Computed values

Au₂Ti₃ (I4/mmm, #139) by r2SCAN -> dNN(Ti–Au) 2.73 Å, distance between nearest titanium atoms 2.88 Å
Al₂ScCON (R3̄m, #166) by r2SCAN -> mn* parallel to the (001) plane 1.3 m_e, electron effective mass along c 3.8 m_e
Sn₄InBa (Immm, #71) by r2SCAN -> electron occupation of the 5s subshell per tin atom 1.5, occupied Sn 5s band centre relative to EF -7.00 eV, electron occupation of the 5p subshell per tin atom 2.7, occupied Sn 5p band centre relative to EF -2.61 eV
CrTa2F12 (P-1) by r2SCAN+U+rVV10 -> net spin moment 0.27 Bohr magnetons per atom
MgK₂SiTe₄ (I4̄2m, #121) by r2SCAN+rVV10 -> mean K Bader volume 21.4 Å³, mean Mg Bader volume 7.7 Å³, mean Si Bader volume 16.1 Å³, mean Te Bader volume 47.8 Å³
Co₃Ti₅ (P4/mmm, #123) by r2SCAN -> ΔHf -0.30 eV per atom
tricopper arsenide (Pm3̄m, #221) by r2SCAN -> ΔHf 0.04 eV per atom; vs measured: Cu3As (phase not stated): formation enthalpy = -2.8 kcal/mol, or -0.0304 eV/atom (298 K)
Ba3Ga2 (C2/c) by r2SCAN -> B0 22 GPa
Ba₃SeO₆ (R3̄, #148) by r2SCAN -> elastic constant C11 138 GPa, elastic constant C12 88.7 GPa, elastic constant C13 89.1 GPa, elastic constant C33 146 GPa, elastic constant C44 43.6 GPa, elastic constant C14 -21.9 GPa
SnMnPb₂Br₈ (P2/m, #10) by r2SCAN+U+rVV10 -> me* at 7° from [101̄] 0.67 m_e, electron m* (∥ b) 0.98 m_e, me* at 11° from [101] 3.3 m_e
SnPbNa₂F₆ (R3, #146) by r2SCAN -> EFG tensor eigenvalue Vzz for Pb -27.1 ×10²¹ V/m², lead electric field gradient (EFG) asymmetry parameter 0.00, EFG tensor eigenvalue Vzz for Sn -22.4 ×10²¹ V/m², tin electric field gradient (EFG) asymmetry parameter 0.00
InZnAg₂Sc₄ (R3̄m, #166) by r2SCAN -> mean Sc Bader volume 12.5 Å³, mean Ag Bader volume 27.9 Å³, mean Zn Bader volume 26.0 Å³, mean In Bader volume 30.5 Å³
Pt₃NbTa₂ (Pmma, #51) by r2SCAN -> hyperbolic bandwidth 0.00 eV, average interband contribution to Im(ε) in the 800–2500 nm range 48
AgCaAsO₄ (I4̄, #82) by r2SCAN -> E_above_hull 110 meV atom⁻¹, cohesive energy of the solid 4.47 eV per atom, density ρ 3.84 g/cc
BiSn₃Zn₄Sr₂ (P4̄m2, #115) by r2SCAN -> perceptual lightness L* 81, CIE 1976 a* coordinate 0.00, CIELAB yellow-blue coordinate b* 0.00, C* (CIELAB color) 0.00
Zn₆PdSr₂ (P3̄m1, #164) by r2SCAN -> free-carrier plasma energy without interband screening 4.74 eV, smallest eigenvalue of the unscreened plasma frequency tensor 4.33 eV, energy of the lowest plasmon mode 10.68 eV, negative of the ratio of the real to the imaginary part of the permittivity at 633 nm 1.0, αs (opaque sample) 26 %, luminous transmittance of a 10 nm thick film 28 %